DFT results

The point defect Ge$_{As}$ (4-fold site) in orthorhombic Ba$_3$PAs in #65 (1 in 6) was studied in PBEsol (remark: doubtful: it relaxed to a cell whose proportions differ from the given one's by over 8%), where its total spin magnetic moment of the cell equals 0.752 μB and its maximum local spin moment equals 0.387 μB.
TaNbWMo in Cmm2 was studied in SCAN+rVV10 (remark: doubtful), where its DOS within ~0.4 eV of E$_F$ equals 0.669 states/eV per atom.
rhombohedral RhPt$_3$ (11$\bar{2}$0) in #166 (6.9 Å film) was studied in r2SCAN+SOC, where its calculated VBM–CBM gap equals 0.00 eV.
VCrRu2 in P4/mmm was studied in r2SCAN-L, where its volume per atom equals 13.5 Å³ per atom.
tetragonal Ti$_5$Pd in #123 was studied in r2SCAN+rVV10, where its volume per atom equals 16.5 Å³ per atom.
tetragonal Zr$_2$AgIn in #123 was studied in PBEsol, where its compression modulus equals 112 GPa.
A two-dimensional structure of rhombohedral Bi$_2$Se$_2$Te in #160 (3 layers) was studied in HSE06+D3 (remark: doubtful), where its VBM depth below vacuum equals 4.81 eV.
Within HSE03, the point defect Zn$_{Pd}$ in tetragonal PtPdCu$_6$ in #123 (1 in 4) is found to have a DOS within ~0.4 eV of E$_F$ of 0.224 states/eV per atom.
Within r2SCAN, rhombohedral SrMgAuAg in #160 is found to have a ΔH$_f$ of -0.49 eV/atom.
Within rMS-RPBEl, the (10-10) surface of PbSnSSe in R-3m (3.6 Å film) is found to have an electron affinity of 3.65 eV.
orthorhombic Ag$_2$HgGeS$_2$Se$_2$ in #42 was studied in HSE06, where its calculated E$_g$^dir equals 0.820 eV.
Within r2SCAN, the point defect Mn$_{V}$ (8-fold site) in tetragonal V$_5$W$_4$ in #139 (1 in 15) is found to have a DOS within ~0.4 eV of E$_F$ of 0.932 states/eV per atom.
Within LDA, the point defect Rb$_{i}$ (q = 0) in tetragonal Rb$_2$PdAgF$_6$ in #139 (30-atom cell) is found to have a DOS within ~0.4 eV of E$_F$ of 0.228 states/eV per atom.
monoclinic Fe$_2$Pt$_3$Ni$_4$ in #12 was studied in r2SCAN, where its mean nearest-neighbour (NN) distance of iron for a coordination number of 12 equals 2.614 Å.
A (100) film of Cr5Mn (about 13 Å thick ({100} on the underlying cubic axes), with Mo for the outermost Cr) was studied in PBEsol, where its DOS within ~0.2 eV of E$_F$ equals 0.935 states/eV per atom.
The point defect Vac$_{Sc}$ (q = 0) in monoclinic YSc$_2$AlN$_4$ in #12 (32-atom cell) was studied in r2SCAN (remark: doubtful: the moment doesn't fit the electron count, so bands are partly filled on this k-mesh), where its total spin magnetic moment of the cell equals 2.056 μB and its maximum local spin moment equals 0.461 μB.
Sc substituting for Y in LaY2Pd9 in P4/mmm (1 in 4) was studied in HSE06, where its DOS within ~0.4 eV of E$_F$ equals 0.242 states/eV per atom.
cubic In$_2$Ge (110) in #225 (11.9 Å film) was studied in PET-OMAD-S (machine-learned potential), where its surface energy γ equals 0.39 J m⁻².
tetragonal Cr$_2$Fe$_5$ in #139 was studied in r2SCAN, where its net magnetization equals 1.67 μB per atom.
The point defect La$_{Eu}$ in cubic EuPt$_4$In in #216 (1 in 4) was studied in HSE06, where its DOS within ~0.4 eV of E$_F$ equals 0.367 states/eV per atom, its spin polarization around the Fermi energy equals 17.66 %, its total spin magnetic moment of the cell equals 20.45 μB and its maximum local spin moment equals 6.885 μB.
Within PBEsol, tetragonal BaSr$_2$CaSb$_2$O in #107 (remark: doubtful: two programs disagree under PBEsol) is found to have a mean high-frequency relative permittivity of 9.130 and an isotropically averaged refractive index n(λ → ∞) of 3.022.
Within r2SCAN+rVV10, the point defect Sn$_{Si}$ (site 3 of 3) in monoclinic Pd$_4$GeSi$_3$ in #6 (1 in 12) is found to have a DOS within ~0.4 eV of E$_F$ of 0.262 states/eV per atom.
Within PBEsol, hexagonal BeZn$_2$STe$_2$ in #186 is found to have a ΔH$_f$ of -0.49 eV/atom.
Within r2SCAN+SOC, Li substituting for Cu in Sc3Cu4Ge4 in Immm (12.5% Li) is found to have a DOS within ~0.4 eV of E$_F$ of 0.238 states/eV per atom.
PtCu3Al4 in Im-3m was studied in MS-PBEl (remark: doubtful: it includes the strain energy of another functional's geometry), where its ΔH$_f$ equals -0.47 eV/atom.
A two-dimensional structure of monoclinic InGa$_2$Te$_3$ in #8 (1 layer) was studied in rVV10, where its CBM effective mass equals 0.24 mₑ.
The point defect Dy$_{Lu}$ in M-fergusonite LuNbO$_4$ (25% Dy) was studied in TASK, where its total spin magnetic moment of the cell equals 5 μB and its maximum local spin moment equals 4.802 μB.
Within HSE06, a neutral Ta-on-Ru antisite (site 3 of 3) in Ta5NbW3Ru3 in Pm (24-atom cell) is found to have a DOS within ~0.4 eV of E$_F$ of 0.347 states/eV per atom.
Within PBEsol, the point defect Rh$_{Sr}$ in rocksalt SrO (1 in 27) is found to have a calculated ε(lowest unoccupied) − ε(highest occupied) of 0.000 eV.
Within BEEF-vdW, monoclinic TaW$_3$Se$_5$Te$_3$ in #6 is found to have a DOS within ~0.4 eV of E$_F$ of 0.316 states/eV per atom.
Within HISS, orthorhombic Rh$_5$Ge$_2$Si (100) in #55 (13.4 Å film) is found to have a DOS within ~0.2 eV of E$_F$ of 0.395 states/eV per atom.
Within r2SCAN, the (101) surface of Au2ZnAt4 in I-42m (5.7 Å film) is found to have an electron affinity of 2.89 eV.